Computed values

Compound  Space group  System  Theory  Remark  Result
reaction SiHCl$_{3}$* → SiHCl$_{2}$* + Cl* on Co/Si-terminated CoSi(100) precovered with 1.9 (Cp) per nm²  -  lateral cell area: 1.56 nm²  harmonic transition-state theory on rev-vdW-DF2  this method missed its lab check on clean surfaces' barriers; DFT didn't follow the whole path  log10(k$_{1}$/s⁻¹), forward step, T = 200 °C 9.4; log10(k$_{1}$/s⁻¹), forward step, T = 300 °C 9.9; log10(k$_{1}$/s⁻¹), forward step, T = 400 °C 10.3; lg(k$_{rev}$/s⁻¹) at 300 °C, site-normalised, unit coverages -1.8
shorted BaTiO$_{3}$-based FeCAP (P4mm phase, (001) orientation) with Fe(001) electrodes  -  16 cation planes thick, ending in TiO2 below and BaO above, bcc Fe strained to fit the film, abrupt single-domain model, polarized away from the top interface  PBEsol on r²SCAN+rVV10 geometries  not checked against measurements; carriers spilled into the film in r2SCAN+rVV10, so barriers and fields reflect a pinned band edge, not the interface  E$_{z}$ in the film (+z along the out-of-plane polarization) 0.0 MV/cm
gas-phase insertion Pt(CH3)3Cp + SiF2 → Pt(SiF2CH3)(CH3)2Cp  -  -  transition-state theory with Eckart tunneling on r²SCAN-D4//ωB97X-D3(BJ)  the same calculation in ωB97M-V missed its lab check on rates; spin-contaminated; may be far slower at low pressure  log₁₀ of the rate coefficient in cm³ molecule⁻¹ s⁻¹ at 100 °C in the high-pressure limit -19.8; log₁₀ of the rate coefficient in cm³ molecule⁻¹ s⁻¹ at 200 °C in the high-pressure limit -18.8; log₁₀ of the rate coefficient in cm³ molecule⁻¹ s⁻¹ at 300 °C in the high-pressure limit -18.1; log₁₀ of the rate coefficient in cm³ molecule⁻¹ s⁻¹ at 400 °C in the high-pressure limit -17.5
intermediate of the gas-phase ligand exchange Ir(CH2CHCHCH2)Cp + AlCl3 → Ir(CH2CHCHCH2)Cl + AlCpCl2  -  singlet, with both the reactant and the product bonds  ωB97M-V//ωB97X-D3(BJ)  not checked against measurements  enthalpy relative to the separated reactants at 298 K 2.9 kJ/mol
wurtzite aluminum nitride  P6$_{3}$mc  vacancy–yttrium defect pair (Vac$_{N}$–Y$_{Al}$), charge +2, spin 1/2, about Cs symmetry, nucleus: N with 4 Al at 1.85 to 1.94 Å, 1.85 Å from the atom with the most spin, mean of 2 alike  hybrid DFT (HSE06)  -  N$_{p}$↑ − N$_{p}$↓ in the atom's PAW sphere 0.011 electrons
indium gallium oxide (amorphous, 1 In per 2 Ga)  -  Ga atom (bonded to 4 O; 2.70 Å from the defect) at an O vacancy holding one H (charge -1; as H on metal; the missing O was bonded to 3 Ga; nearest metals Ga at 1.9 Å, Ga at 2.1 Å, Ga at 2.4 Å, Ga at 2.7 Å and Ga at 3.4 Å)  DFT (r2SCAN)  not checked against measurements; a learned potential made the glass; it may ionize in a larger cell; metals trap two of the electrons, and in HSE06 such forms are almost never as stable as charge +1; without the cell's charged background, about 0.2 eV higher per unit of positive charge; with the core hole its sign may differ  initial-state Ga 1s core-level binding energy shift relative to the Ga average in the defect-free film -0.15 eV; initial-state Ga 1s core-level binding energy shift relative to the same atom in the defect-free structure 0.17 eV
a shorted capacitor of tetragonal (P42/nmc) ZrO2 (100) between Ir(110) electrodes  -  8 cation planes thick, clamped to the polar phase's lattice, pseudocubic indices, fourfold axis in the plane along the polar phase's long axis, fcc Ir strained to fit the film, abrupt single-domain model, at the narrower of its two interfaces  r²SCAN+rVV10  not checked against measurements; the film reconstructed here  d(outermost film cations–first electrode plane) 2.69 Å; rumpling of the electrode's first atomic plane 0.23 Å; QTAIM charge per unit area on the closer half of the electrode -0.19 e/nm²; Bader atomic charge averaged over the film's outermost O atoms -1.17 e; maximum O–cation rumpling at the film's termination (positive for O outward) 1.06 Å
rutile tin dioxide  -  palladium atom occupying a tin lattice site (Pd$_{Sn}$), lowest-energy configuration for each charge state  DFT (r2SCAN)  one charge would lose its carrier to a band; not checked against measurements  E(−/0) - E$_{VBM}$ 2.16 eV; pressure derivative of the (0/-1) level position above the valence-band maximum 29 meV/GPa; rate of change with pressure of E$_{C}$ − E$_{T}$ for the (0/-1) level 25 meV/GPa
zinc blende GaN co-doped with 8.33% Be and 8.33% Si on the cation sites  -  zero external stress, random alloy modelled by one Ga$_{40}$Be$_{4}$Si$_{4}$N$_{48}$ SQS  DFT (PBEsol)  not checked against measurements  energy above the wurtzite phase -10.5 meV per formula unit
wurtzite AlN co-doped with Ca (16.7% of cation sites) and Hf (16.7% of cation sites)  -  film orientation (0001), biaxial strain +3%, one Al$_{32}$Ca$_{8}$Hf$_{8}$N$_{48}$ SQS, switching path: uniform, via layered hexagonal  HSE06 on r²SCAN+rVV10 geometries  not checked against measurements  ferroelectric switching barrier 155.9 meV per formula unit
Si3N4 on Si(001)  -  Si atom (bonded to 1 N at 1.63 Å, 1 H at 1.83 Å and 2 Si at 2.41 to 2.48 Å; bonded to the added H; 0.6 Å into the Si from the interface) at interstitial H (charge +1; 2.2 Å into the Si from the interface) in a stack  r²SCAN ΔSCF on HSE06 geometries  atoms' shifts narrowly missed their lab check; one small model of the interface; the frozen core made Si's shifts 12% too large in test molecules  Si 2p core-level shift relative to the same atom in the defect-free structure 1.00 eV
stepped Ag(100) surface with a single Bi adatom at a close-packed step  -  -  DFT (PBEsol)  the same calculation in r2SCAN+rVV10 missed its lab check on metal adatoms  adsorption energy at the step foot, relative to the free atom (negative = bound) -3.521 eV
Ir(hfac)(CO)2 adsorbed on Ir(211) precovered with 7.7 NH per nm²  -  1.82 nm² cell, hfac: hexafluoroacetylacetonate  rev-vdW-DF2  this method missed its lab check on clean surfaces; an adsorbed state may be short-lived; it may split as it lands  surface binding energy of the adsorbate, E$_{b}$ (negative if bound) -1.62 eV
Ti(CH3CH(CH3)O)4 adsorbed on Si-terminated C54-TiSi2(111)  -  -  rev-vdW-DF2  -  adsorption-induced work function shift Δφ for a surface area of 1.82 nm² per adsorbate -1.04 eV
Se vacancy with added 2 F near the interface of amorphous Al2O3 on monolayer WSe2  -  1.6 Å from interface 1 in monolayer WSe$_{2}$  HSE06+D3(BJ)  one site in one model  integrated spin density in charge state -1 1 μB; Hirshfeld spin moment of the W atom carrying the most spin, charge state -1 0.78 μB
perovskite SrTiO$_{3}$:Ba,Zr (2 Ba_Sr + 2 Zr_Ti per 8 f.u.)  -  one SQS supercell, zero stress, Cc symmetry, a$_{pc}$ ≤ b$_{pc}$ ≤ c$_{pc}$  DFT (PBEsol)  not checked against measurements  unit-cell dimension a 3.965 Å; cell length b 3.965 Å; lattice parameter c 3.994 Å; formula-unit volume 62.78 Å^3; avg. ∠M–X–M (X = anion linking MX₆ octahedra) 166.6 °; maximum deviation of the cell angles from 90° 0.2 °
(101) surface of α-cristobalite SiO$_{2}$ with 4.9 Q³ silanols per nm²  -  reaction O-AlMe(OiPr)* + NH2 → O-Al(OiPr)(CH2)* + NH3 (hydrogen abstraction by a radical; following O-H* + AlMe2(OiPr) → O-AlMe(OiPr)* + CH4; the grafted Al is bonded to one O and one OH of the surface), lateral cell size 1.63 nm²  rev-vdW-DF2//r²SCAN+rVV10  not checked against measurements  E$_{ads}$ before reaction (negative = bound) -0.77 eV
ordered Hf$_{0.5}$Zr$_{0.5}$O$_{2}$  P2$_{1}$  scandium atom occupying a hafnium lattice site (Sc$_{Hf}$), alloy with ordered site occupancies, growth conditions best suited to forming the defect, μ_Sc − μ_Sc(elemental) = -8.01 eV, μ_Hf − μ_Hf(elemental) = -9.21 eV  r²SCAN with HSE06 band edges + a polaron self-interaction correction  not checked against measurements  E$_{f}$(q = 0, E$_{F}$ = E$_{VBM}$) 1.57 eV
Si on Hf's site near the interface of Hf0.5Zr0.5O2/SiO2 on Si(001)  -  in amorphous Hf$_{0.5}$Zr$_{0.5}$O$_{2}$, 0.9 Å from the first SiO$_{2}$/Hf$_{0.5}$Zr$_{0.5}$O$_{2}$ interface (interface 2), site coordinated by 6 O  hybrid DFT (HSE06)  one site in one model; one charge is only metastable; the glass itself may hold the carrier; not converged with the cell's size; this method missed its lab check; includes rebonding  vertical CTL (-1 → 0) referenced to the Si VBM 0.11 eV; relaxation energy after the vertical transition from charge -1 to 0 1.99 eV; ΔQ (0/-1) 17.6 amu^½ Å
gas-phase ligand exchange between MoHCl$_{3}$ and BH$_{3}$ to form MoH$_{2}$Cl$_{2}$ and BH$_{2}$Cl  -  -  collision-limit rate theory on CCSD(T)//ωB97X-D3(BJ)  not checked against measurements; no saddle was found, and the real rate may be far lower  common logarithm of an upper bound on the second-order rate coefficient in cm³ molecule⁻¹ s⁻¹ at 100 °C in the infinite-pressure limit -15.1; common logarithm of an upper bound on the second-order rate coefficient in cm³ molecule⁻¹ s⁻¹ at 200 °C in the infinite-pressure limit -13.5; common logarithm of an upper bound on the second-order rate coefficient in cm³ molecule⁻¹ s⁻¹ at 300 °C in the infinite-pressure limit -12.6; common logarithm of an upper bound on the second-order rate coefficient in cm³ molecule⁻¹ s⁻¹ at 400 °C in the infinite-pressure limit -11.8
bare (010) face of beta-Ga$_{2}$O$_{3}$  -  F atom (in C4F5; bonded to C; F-C 1.39 Å; one of 4 alike) of reacted hexafluorobutadiene (split into F (on Ga) and C4F5 (on Ga and O)), adsorbate coverage of 0.73 per nm²  r²SCAN+rVV10  the surface is metastable, as it has a lower form; other products may be lower  height relative to the topmost heavy atom of the surface before adsorption 2.4 Å
bixbyite-structure Y$_{2}$O$_{3}$(111) fluorinated to 3.1 F per nm²  -  reaction Y* + F* + SiI4(g) → YI* + SiFI3(g) at a top Y atom (originally bonded to 3 O and 3 F), A = 1.94 nm² per surface cell  rev-vdW-DF2//r²SCAN+rVV10  not checked against measurements; a state may be metastable  ligand uptake energy (negative = exothermic) -0.33 eV
the aqueous cleavage of the Si-N bond of Si(OH)3-NHSi(OH)3 (a cluster model of silicon nitride) by H2F3⁻  -  3 further explicit waters, etchant at 1 mol/L, associative path  LC-ωPBE-D3(BJ)/SMD//B3LYP-D4  this method missed its lab check; ωB97M-V's Si-N barriers are far below those from measured etch rates  ΔG‡(25 °C, largest rise from reactants or any earlier minimum) 44.8 kJ/mol; common logarithm of the transition-state theory (TST) rate per bond per second in 1 molar etchant at 25 °C 4.9
(100) orthorhombic Rh$_{2}$Si surface  Pnma  Co2Si-type structure, axes b < a < c, 16.4 Å slab, relaxed in the 1×1 cell, cut between atomic planes 0.72 Å apart, with Rh outermost on both sides, on one of the slab's two faces, for the Si atom 0.74 Å below the outermost atom  DFT (r2SCAN)  -  z − z$_{bulk}$ (z along the outward surface normal) -0.14 Å; lateral atomic relaxation from the bulk-truncated position 0.04 Å; Bader effective charge Q 0.92 e; minimum Si-Rh distance 2.404 Å
layered hexagonal AlN alloyed with Zn and Ge (16.7% and 16.7% of the cation sublattice, respectively), flat layers imposed  -  zero external stress, random alloy modelled by one Al$_{32}$Zn$_{8}$Ge$_{8}$N$_{48}$ SQS  HSE06 on r²SCAN+rVV10 geometries  this method missed its lab check  computed band gap E$_{g}$ (counting any defect levels) 2.45 eV
interstitial H near Si$_{3}$N$_{4}$-covered polar faces of GaN  -  2.7 Å into amorphous Si$_{3}$N$_{4}$ from interface 1, Ga face (0001) of GaN against Si$_{3}$N$_{4}$, bonded to 1 N at charge +2 and to 1 Si at charge -1  hybrid DFT (HSE06)  one site in one model; one charge is only metastable; the defect moves or rebonds away from this site; the H stays a proton, with its electrons on the stack's own atoms; this method missed its lab check; includes rebonding  vertical transition level relative to the valence band maximum of GaN, q = 0 → +1 1.22 eV; relaxation energy after the vertical transition from charge 0 to +1 2.06 eV; ΔQ (+1/0) 11.5 amu^½ Å
cubic ordered Ga$_{0.25}$Al$_{0.75}$P  P-43m  molybdenum atom occupying a gallium lattice site (Mo$_{Ga}$), ordered alloy  DD-RSH-CAM  -  emission FWHM at 300 K for hole capture in charge state 0 0.28 eV
a-InGaZnO (In:Ga:Zn = 1:1:4)  -  Zn atom (bonded to 4 O; 3.40 Å from the defect) at an O vacancy holding one H (charge +1; as H on metal; the missing O was bonded to 2 Ga and 2 Zn; nearest metals Ga at 1.8 Å, Ga at 1.9 Å, Zn at 2.5 Å, Zn at 2.7 Å and Zn at 3.3 Å)  DFT (r2SCAN)  such values missed their lab check; a learned potential made the glass; includes a lasting rearrangement of the glass  C_Q (e²qQ/h) of ⁶⁷Zn 13.7 MHz; EFG asymmetry parameter η 0.53
clean (110) surface of tantalum  -  O atom (bonded to H and C, and to 2 Ta of the surface) of intact adsorbed hexafluoroacetylacetone (enol), adsorbate coverage of 0.81 per nm²  r²SCAN ΔSCF on r²SCAN+rVV10 geometries  its lab check passed, but had no case like this  O 1s core-level binding energy relative to E$_{F}$ (calibrated against one experimental peak) 534.26 eV
amorphous In-Zn oxide (In:Zn = 2:1)  -  O atom (bonded to 4 In at 2.05 to 2.23 Å), defect-free, quenched sample 8  LAK on r²SCAN geometries  such values missed their lab check; a learned potential made the glass; the sign means little, as η is near 1  ¹⁷O C_Q 1.73 MHz
a-InGaZnO (In:Ga:Zn = 2:1:1)  -  O atom (neighbours Ga at 1.84 Å (which has 4 O), Zn at 1.88 Å (4 O), In at 2.23 Å (4 O); 3.18 Å from the defect) at an O vacancy holding one H (charge -1; as H on metal; the missing O was bonded to 2 In and 1 Ga; nearest metals In at 2.0 Å, In at 2.1 Å, Ga at 2.1 Å, Zn at 2.7 Å and Zn at 3.2 Å)  DFT (r2SCAN)  not checked against measurements; a learned potential made the glass; it may ionize in a larger cell; metals trap two of the electrons, and in HSE06 such forms are almost never as stable as charge +1; without the cell's charged background, about 0.2 eV higher per unit of positive charge; with the core hole its sign may differ  initial-state O 1s core-level binding energy shift relative to the O average in the defect-free film 0.19 eV; initial-state O 1s core-level binding energy shift relative to the same atom in the defect-free structure -0.36 eV
a free-standing (010) film of 6 cation layers cut from brookite (Pbca) TiO2  -  indexed on a 9.2 × 5.4 × 5.1 Å cell, with 2 H2O taken up on each face per 47 Å² cell  one-shot HSE06 on r²SCAN+rVV10 orbitals and geometries  not checked against measurements; sensitive to the arrangement of H  IP − IP_bare (each from the bulk valence band edge and averaged over both faces) -0.32 eV